First-principles data

Cs2Ni3P2I2 in Fmm2, at 2 GPa by PBEsol -> unit-cell parameter a 6.092 Å, length of lattice vector b 13.83 Å, c-axis length 10.90 Å, density 5.478 g/cc, ⟨dNN⟩ 2.562 Å, shortest Cs–X distance (X in the first shell) 3.516 Å
ZrTiVN3 in No. 156 by rSCAN -> near-Fermi-level density of states (DOS, window half-width ≈ 0.4 eV) 0.538 states/eV per atom
WMoO6 in No. 4 by PBE (remark: doubtful: it includes the strain energy of another functional's geometry) -> E_form -2.0 eV/atom
Ga4AlN5 in No. 160 by PBEsol -> E_form -0.8 eV/atom